crystal; symmetry; system; theory; exfoliation energy from HSE06 with the Tkatchenko–Scheffler correction [meV/Å^2]
Pb2TeI2; R-3m; scheme: MBD-FI, parts: layers; HSE06+TS (on r2SCAN+rVV10's structures); 11.3